Fe3Co2 [C2/m, No. 12], -2.4% biaxial strain in the (001) plane | PBEsol+DMFT | computed band gap: 0.00 eV
ordered Sn0.4Ge0.3Si0.3 [Imm2, No. 44] | HSE06 (remark: doubtful) | computed band gap: 0.31 eV
ZrPt2SSe5 [P3m1], +0.75% uniaxial strain along [0001] | GFN1-xTB (tight binding) (remark: doubtful: it relaxed to a cell whose proportions differ from the given one's by over 8%) | computed band gap: 0.00 eV
Ni2TiSi [P63/mmc, No. 194], on the lattice of ScNi2Si | SCAN | computed band gap: 0.00 eV